Computed values

When a two-dimensional crystal of Hf4S4SeTe3 is calculated with r2SCAN, the mean distance to the nearest neighbour is 2.635 Å, the height between the outermost atoms is 3.751 Å, the lattice constant a is 7.565 Å, the lattice constant b is 13.06 Å, the mean distance from Se to its 3 nearest neighbours is 2.655 Å and the mean distance from Te to its 3 nearest neighbours is 2.881 Å.
When the (100) surface of MgZnO2 (Cmmm) (15.5 Å film) is calculated with PBEsol, the mean distance to the nearest neighbour is 1.922 Å, the distance between the film's outermost nuclei is 14.54 Å and the shortest distance between two atoms is 1.885 Å.
When the (11-20) surface of γ-MoC (P-6m2) (7.3 Å film) is calculated with PBE, the mean distance to the nearest neighbour is 2.115 Å, the distance between the film's outermost nuclei is 5.641 Å and the shortest distance between two atoms is 2.028 Å.
We ran PBE on As2Ga5P2Sb(11-20) surface (R3m, no. 160) (4.1 Å thick) and found that its mean distance to the nearest neighbour is 2.388 Å, its distance between the film's outermost nuclei is 3.085 Å and its shortest distance between two atoms is 2.315 Å.